| Formula | Symmetry | Case | Functional | Remark | Result |
|---|---|---|---|---|---|
| SnHgS$_2$ | R-3m | (11-20)-oriented surface, 3.6 Å thick film | HSE06 | - | surface energy γ 0.09 J m-2 |
| Zr2PtPd5 | Pbam | neutral Pt vacancy, 32-atom cell, from the pure elements | PBEsol | - | formation energy E$_f$ 2.83 eV |
| Ge2HfTiO6 | R3m | - | HSE06 | - | average volume per atom 13.1 A^3/atom |
| PtAu$_2$Zn | P4mm | Hg$_{\mathrm{Zn}}$, 1 out of 8 | r2SCAN | - | a-axis length 2.899 Å; unit-cell parameter c 7.689 Å; doped-site bond distance d$_{avg}$, averaged over the 12 nearest neighbours 2.830 Å; ΔV$_{atom}$/V$_{atom}$ 1.622 % |
| CsClF$_6$ | R-3 | neutral H$_{\mathrm{i}}$, periodic cell with 24 atoms | HSE06 | - | calculated largest spacing between adjacent energy levels near the Fermi level 2.933 eV; calculated energy gap between occupied and unoccupied states 2.933 eV; cell spin magnetic moment 1 μB; highest spin magnetic moment among all atomic sites 0.499 μB |
| CoNiCu2 | P3m1 | neutral Cu vacancy (next to 3 Co and 9 Cu), 36-atom cell, from the pure elements | r2SCAN+rVV10 | doubtful: it includes the strain energy of another functional's geometry | formation energy E$_f$ 1.36 eV |
| GdNi$_7$O$_{12}$ | Im-3 | Zn$_{\mathrm{Ni}}$ (6-fold site), 1 out of 14 | BEEF-vdW | - | density of states within about 0.4 eV of the Fermi energy 0.520 states/eV per atom; spin polarization P close to the Fermi level -25.56 %; cell spin magnetic moment 21.65 μB; highest spin magnetic moment among all atomic sites 6.752 μB |
| Ta$_3$NbCo$_8$ | Imm2 | - | r2SCAN | doubtful | E$_f$ -0.11 eV atom⁻¹ |
| Sr$_2$PtSn$_6$ | P-3m1 | (0001)-oriented surface, 18.0 Å thick film | BEEF-vdW | doubtful: the cells may differ in a second way, such as a distortion that only some of them made, so their differences needn't come from the stated change | E$_{vac}$ − E$_F$ 4.52 eV |
| Y$_2$SnC | P6$_3$/mmc | - | HSE06 | doubtful: it includes the strain energy of another functional's geometry | E$_f$ -0.68 eV atom⁻¹ |
| V$_3$TaNb$_2$C$_6$ | P-1 | Zr$_{\mathrm{Nb}}$, 1 out of 4 | PBEsol | - | density of states within about 0.4 eV of the Fermi energy 0.429 states/eV per atom |
| PdCu$_5$Zn$_6$ | Cmmm | (010)-oriented surface, 17.2 Å thick film | r2SCAN | - | E$_{vac}$ − E$_F$ 4.52 eV |